We ran r²SCAN on a Ga atom (with a share of the trapped electrons; neighbours O at 1.85, 1.86 and 1.90 Å; nearest metal Ga at 2.34 Å; 5.69 Å from the defect) at interstitial H (charge -1; as a hydroxyl; nearest metals Ga at 2.5 Å, In at 2.7 Å, In at 3.0 Å, In at 3.0 Å and In at 3.3 Å) in amorphous phase of In-Ga-Zn-O with 3:1:1 cation stoichiometry (remark: not checked against measurements; a learned potential made the glass; it may ionize in a larger cell; metals trap two of the electrons, and in HSE06 such forms are almost never as stable as charge +1; includes a lasting rearrangement of the glass; without the cell's charged background, about 0.2 eV higher per unit of positive charge; with the core hole its sign may differ) and found that its Ga 1s XPS binding energy shift (initial-state approximation) referenced to the mean of all Ga sites in the defect-free film is -0.16 eV and its defect-induced initial-state shift in the Ga 1s binding energy of the same atom is -0.41 eV.
When the decomposition of surface-bound CH3O to surface-bound HCHO and hydrogen adatom on Ni(111) is calculated with harmonic transition-state theory on r2SCAN+rVV10//rev-vdW-DF2 (remark: the same calculation in rev-vdW-DF2 missed its lab check on barriers), the log10(kf/s⁻¹) at 200 °C is 3.9, the log10(kf/s⁻¹) at 300 °C is 5.5, the log10(kf/s⁻¹) at 400 °C is 6.6 and the log₁₀(k_−1/s⁻¹), reverse step, per site with θ = 1 for each reacting adsorbate, T = 300 °C is 8.1.
When a Si atom (in Cl2HSi; bonded to H and 2 Cl, and to O of the surface) of the adsorbed product of the step O-H* + SiHCl3 → O-SiHCl2* + HCl on OH-terminated α-cristobalite SiO2(101) bearing 4.9 single Si–OH groups per square nanometer (coverage 0.61 per nm²) is calculated with r2SCAN on r2SCAN+rVV10 geometries (remark: the product may have lower forms), the net Bader charge of the silicon atom in the ground state is 2.92 e, the Bader charge on core-ionised Si, counting the hole's positive charge is 2.54 e and the Bader electrons gained by the adsorbate upon core-hole creation (overestimates the charge transfer) is 0.23.
When surface-bound SiCl2I2 on PtSi (011) in the b < a < c axis setting, Si-terminated is calculated with rev-vdW-DF2 (remark: a pose with a barely broken bond is lower; some starts fell apart, so it may be short-lived), the ΔZPE of adsorption is 0.01 eV, the net atoms-in-molecules (AIM) charge of the adsorbate is -0.01 e, the Δφ on adsorption at 1.58 nm² per adsorbate is -0.06 eV and the wavenumber of the stiffest harmonic adsorbate mode is 559 cm-1.
When the aqueous SiHF2-H + OH⁻ reaction (Si-H bond broken) (3 further explicit waters, etchant at 1 mol/L, associative path) is calculated with PBE0-D3(BJ)/SMD//B3LYP-D4 (remark: this method missed its lab check), the G(reactant complex) − G(separated reactants) at 25 °C is 32.9 kJ mol⁻¹, the G(first intermediate, adduct) − G(separated reactants) at 25 °C is -55.2 kJ mol⁻¹, the Gibbs energy at 25 °C of the second transition state, where the silicon–hydrogen bond breaks, referenced to infinitely separated reactants is 16.2 kJ mol⁻¹, the G(INT2) − G(separated reactants) at 25 °C (bond broken, new group on the center) is 9.2 kJ mol⁻¹ and the ΔG(separated reactants → product complex) at 25 °C is -136.2 kJ mol⁻¹.
When the reaction Ca(CH3)* + F* + CH4(g) → Ca(CH3)2* + HF(g) at a top Ca atom (originally bonded to 7 F) on (111) facet of CaF2 (1.52 nm² cell) is calculated with r2SCAN+rVV10 (remark: not checked against measurements), the reaction energy of the ligand's uptake is 3.23 eV.
When an O atom (bonded to 1 Ga and 3 Zn; 3.18 Å from the defect) at interstitial H (charge +1; as a hydroxyl; nearest metals Ga at 2.3 Å, Zn at 2.6 Å, In at 2.8 Å, In at 2.9 Å and In at 3.0 Å) in a-InGaZnO4 is calculated with HSE06 on r2SCAN geometries (remark: such values missed their lab check; a learned potential made the glass; includes a lasting rearrangement of the glass), the oxygen-17 quadrupolar coupling C_Q is -1.96 MHz.
We ran RPBE//rev-vdW-DF2 on cyclo-CCCH(O)CHCHCH adsorbed on Ir(211) (remark: the same calculation in rev-vdW-DF2 missed its lab check) and found that its formation energy relative to H2O(g), CH4(g) and H2(g) is 8.66 eV.
We ran GGA-PBEsol on tetragonal HfO2 (P42/nmc) whose cation sites are 6.25% Al and 3.12% Ti and whose O sites are 1.56% vacant for charge compensation (stress-free, one quasi-random Hf29Al2TiO63 cell) (remark: the same calculation in r2SCAN+rVV10 missed its lab check; the tetragonal cell is distorted, and is tetragonal only on average) and found that its ΔE relative to the polar Pca2_1 phase is -0.2 meV per formula unit.
We ran r2SCAN ΔSCF on r2SCAN+rVV10 geometries on a surface Al atom (bonded to 3 N, and to O of the adsorbate; 0.1 Å below the adsorbate-free surface's top heavy atom) beside intact adsorbed MeOH on bare AlN(10-10) (coverage 1.08 per nm²) (remark: its lab check passed, but had no case like this; at best metastable, as a reacted form is lower) and found that its Al 2p3/2 binding energy shift relative to the substrate peak is 0.64 eV, its initial-state contribution to the substrate-referenced aluminum 2p3/2 binding-energy shift is 0.38 eV and its relaxation contribution to the Al 2p3/2 chemical shift with respect to the substrate peak is 0.26 eV.
We ran HSE on a defect pair of interstitial H and a substitutional N impurity at the O site in beta-gallium oxide (charge +1, spin 1/2, on the O site with 3 Ga at a mean 1.87 Å, about C1 symmetry, nucleus: Ga with 3 O at 1.80 to 1.94 Å and 1 N at 1.87 Å, 1.87 Å from the atom with the most spin) (remark: this charge is never the stable one; the isotropic part lacks core polarization) and found that its gallium-69 hyperfine parameter along the principal axis of weakest coupling is -133 MHz, its intermediate-magnitude principal value of the ⁶⁹Ga hyperfine tensor is -141 MHz and its largest-magnitude principal value of the ⁶⁹Ga hyperfine tensor is -143 MHz.
When gaseous Ge(OMe)4 (name: tetramethoxygermane) is calculated with binary-encounter-Bethe (BEB) theory on Hartree-Fock orbitals with an ωB97M-V threshold (remark: not checked against measurements), the total electron-impact ionization cross section at 12 eV is 0.424 Å², the total electron-impact ionization cross section at 15 eV is 1.78 Å², the total electron-impact ionization cross section at 20 eV is 5.29 Å², the total electron-impact ionization cross section at 30 eV is 11.7 Å², the total electron-impact ionization cross section at 50 eV is 17.7 Å² and the total electron-impact ionization cross section at 70 eV is 19.5 Å².
We ran DFT-LDA on wurtzite AlN with Ga on 12.5% of the cation sites and Gd on 12.5% of the cation sites (stress-free, one quasi-random Al36Ga6Gd6N48 cell) and found that its basal-plane static dielectric constant at fixed strain is 9.61 and its ε∥(0) for E ∥ c at fixed strain is 11.33.
We ran HISS on interstitial H near the interface of amorphous SiO2 on amorphous InGaZnO4 (4.1 Å into the amorphous SiO2 from interface 2, bonded to 1 O at charge +1, bonded to 1 Si at charge -1, Fermi level at the VBM of amorphous InGaZnO4, against H2 molecules) (remark: one site in one model; not converged with the cell's size; not checked against measurements) and found that its formation energy, charge state -1 is 5.23 eV.
We ran r2SCAN+rVV10 on a vacuum-separated HfO2 (011) slab containing 8 cation planes and constructed from the non-centrosymmetric orthorhombic structure (space group Pca2_1) (polar axis c, 1×2 cell, with 1 × (F⁻ added on the positive face and O replaced by F on the negative face) per 74 Å² cell) (remark: not checked against measurements) and found that its average cation Bader charge in cation layer 7 (counted from the positive polar surface) is 2.65 e and its average cation Bader charge in cation layer 8 (counted from the positive polar surface) is 2.61 e.
We ran PBE0-D3(BJ)/SMD//B3LYP-D4 on the aqueous cleavage of the Si-N bond of Si(OH)3-NH2 (a cluster model of silicon nitride) by water (helped by acetic acid) (3 further explicit waters, etchant at 1 mol/L, associative path) (remark: this method missed its lab check) and found that its G(reactant complex) − G(separated reactants) at 25 °C is -6.5 kJ mol⁻¹, its Gibbs free energy difference ΔG at 25 °C of transition state 1 (Si-O formation accompanied by H transfer) with respect to the sum of the isolated reactants is 15.9 kJ mol⁻¹, its ΔGIM relative to the sum of the isolated reactants (adduct intermediate, T = 25 °C) is -12.2 kJ mol⁻¹, its Gibbs energy at 25 °C of the second transition state, where the silicon–nitrogen bond breaks, referenced to infinitely separated reactants is 2.6 kJ mol⁻¹ and its ΔG(separated reactants → product complex) at 25 °C is -63.9 kJ mol⁻¹.
When the product complex of the gas-phase ligand exchange Al(C2H5)3 + BH3 → AlH(C2H5)2 + BH2CH2CH3 (singlet) is calculated with ωB97X-D3(BJ), the Al-C bond length (bond that breaks during the reaction) is 3.43 angstrom, the Mayer bond order of the reaction's scissile Al–C bond is 0.00, the B-H bond length (bond that breaks during the reaction) is 1.30 angstrom, the Mayer bond order of the reaction's scissile B–H bond is 0.52, the distance between the Al and H atoms that become bonded in the reaction is 1.75 angstrom and the Mayer bond order (MBO) of the Al–H bond created during the reaction is 0.43.
We ran r2SCAN + T-matrix and Boltzmann transport on interstitial Zn in 3C-silicon carbide (charge +2, no free-carrier scattering, 1e20 defects/cm³, 300 K, relaxation-time approximation) (remark: this method missed its lab check on dopants that give free carriers; the defect's scattering is probably a little low; may not be converged in the phonon mesh) and found that its 50% accumulation frequency of the lattice thermal conductivity is 2.0 THz and its phonon mean free path at 50% cumulative thermal conductivity is 2700 nm.
We ran HSE on interstitial H in wurtzite ZnO (P63mc) (in the lowest form on its migration path) (remark: a rival form or path lies close; not checked against measurements) and found that its lowest principal value of the elastic dipole tensor for q = +1, EF = E_VBM (positive = expansive) is 8.2 eV, its intermediate principal component of the defect elastic dipole in charge state +1, Fermi energy at the valence-band maximum, positive for a defect that expands the host is 8.5 eV and its highest principal component of the elastic dipole tensor, P_max (charge state +1, Fermi level at the valence band maximum, positive for expansion of the host) is 8.5 eV.
We ran r²SCAN on H at an interstitial site in amorphous In-Ga-Zn oxide (In:Ga:Zn = 2:2:1 at. ratio) (charge +1, as a hydroxyl whose O is bonded to Ga at 1.96 Å, In at 2.37 Å, In at 2.40 Å, with the next O 2.23 Å from H) (remark: a learned potential made the glass; this method's wavenumbers just missed their lab check) and found that its harmonic O–H bond-stretching wavenumber is 3583 cm-1, its O-H bond length is 0.976 angstrom and its Bader atomic charge of H is 0.61 e.
We ran PBE0-D3(BJ)//ωB97X-D3(BJ) on the gas-phase dissociative ionization e⁻ + SiMeF → SiF + CH3⁺ + 2 e⁻ (remark: not checked against measurements) and found that its thermodynamic threshold (T = 0 K) is 13.12 eV.
We ran ωB97M-V//ωB97X-D3(BJ) on the gas-phase reaction HfCpCl3 + Si(OH)2(OSiH3)2 → Hf(OSi(OH)(OSiH3)2)CpCl2 + HCl (second reactant: a molecular model of a geminal silanol; surface modeled: silica) (remark: not checked against measurements) and found that its H(TS) − H(separated reactants) at 298 K on the singlet (S = 0) surface is -9.8 kJ mol⁻¹.
We ran DD-PBE0 on HSE06 geometries on a defect pair of an O-site vacancy and a substitutional N impurity at the O site in hafnium silicate (I41/amd, No. 141) (charge +2, spin 1/2, about Cs symmetry, nucleus: Hf with 6 O at 2.00 to 2.21 Å and 1 N at 2.26 Å, 2.26 Å from the atom with the most spin) (remark: the isotropic part lacks core polarization) and found that its Hf-177 isotropic HFCC is -19.4 MHz and its ¹⁷⁷Hf dipolar HFC A_dip (A∥ = A_iso + 2A_dip) is -0.94 MHz.
We ran GGA-PBEsol on polar orthorhombic (Pca21) Hf0.5Zr0.5O2 with Ce on 6.25% of the cation sites ((111) film at -1% biaxial strain, one quasi-random Hf15Zr15Ce2O64 cell) (remark: not checked against measurements) and found that its a-axis lattice constant is 5.231 angstrom, its b-axis lattice constant is 5.049 angstrom and its c-axis lattice parameter is 5.074 angstrom.
When the gas-phase proton-transfer reaction Rh(CH2CHCH2)3 + H2O2 → Rh(CH2CHCH2)2(OOH) + CH3CHCH2 is calculated with transition-state theory with Eckart tunneling on ωB97M-V//ωB97X-D3(BJ) (remark: this method missed its lab check on rates), the high-pressure-limit log₁₀(reaction efficiency per collision) at 100 °C is -11.5, the high-pressure-limit log₁₀(reaction efficiency per collision) at 200 °C is -10.3, the high-pressure-limit log₁₀(reaction efficiency per collision) at 300 °C is -9.5 and the high-pressure-limit log₁₀(reaction efficiency per collision) at 400 °C is -8.9.
We ran B2GP-PLYP-D3(BJ)//ωB97X-D3(BJ) on the gas-phase dissociative electron attachment e⁻ + SiCl2(PMe3) → SiCl2⁻ + PMe3 (remark: not checked against measurements) and found that its thermodynamic threshold (T = 0 K) is 0.01 eV.
We ran LAK on r2SCAN geometries on an In atom (bonded to 4 O; to 6 O without the defect; 2.49 Å from the defect) at an O vacancy (charge +2; the missing O was bonded to 4 In; nearest metals In at 2.4 Å, In at 2.4 Å, In at 2.5 Å, In at 2.7 Å and Zn at 3.0 Å) in amorphous In-Zn mixed oxide with a molar In-to-Zn ratio of 1:2 (remark: such values missed their lab check, which had only other elements; a learned potential made the glass; the structure isn't a minimum in HSE06) and found that its ¹¹⁵In NMR quadrupolar coupling parameter C_Q is -186 MHz.
We ran LAK + Boltzmann transport with a constant relaxation time on AlB2-type niobium diboride (P6/mmm, No. 191) (r2SCAN structure) (remark: the same calculation in r2SCAN missed its lab check on Hall coefficients for a constant mean free path) and found that its normal Hall coefficient at 295 K (low field along a, negative for n-type conduction) is -1.29 ×10⁻¹⁰ m³/C, its 295 K low-field ordinary Hall coefficient (B along c, electrons negative, holes positive) is -0.834 ×10⁻¹⁰ m³/C and its ordinary ⟨RH⟩ (295 K, B → 0, orientation average) is -1.14 ×10⁻¹⁰ m³/C.
We ran HSE06 on r2SCAN geometries on an O atom (bonded to 1 In and 3 Zn at 1.96 to 2.15 Å) in amorphous phase of In-Ga-Zn-O with 5:1:6 cation stoichiometry (defect-free, quenched sample 4) (remark: such values missed their lab check; a learned potential made the glass) and found that its oxygen-17 quadrupolar coupling C_Q is -2.59 MHz.
When the reaction MoO2Cl2 → MoO2Cl* + Cl* at a full inhibitor layer of pyrrole (bound by pyrrole → C4H4N* + ½ H2; 4.6 per nm²) on pristine Mo(110) (1.54 nm² cell) is calculated with optB88-vdW//r2SCAN+rVV10 (remark: not checked against measurements; the inhibitors move aside, over an unknown barrier; the top may be a constrained point on the way into the layer), the saddle-point energy relative to the isolated reactants is -0.54 eV.
We ran r²SCAN on Si-site C at the (110) twin boundary in NiSi (MnP structure type) (substituting for Si 1.0 Å from the boundary plane, one solute atom per 0.68 nm²) (remark: not checked against measurements) and found that its segregation energy from substitutional solution in the NiSi bulk (negative when the solute is bound) is -0.39 eV.
When layer-ordered wurtzite GaN with Sc on 16.7% of cation sites, filling one basal plane after the next adjacent one (stress-free, Ga40Sc8N48 cell, uniform polarization reversal through the layered hexagonal structure) is calculated with DFT-LDA (remark: not checked against measurements), the polarization switching barrier is 350.7 meV per formula unit and the ΔE(reversed − initial), same dopant site occupancy is 0.1 meV per formula unit.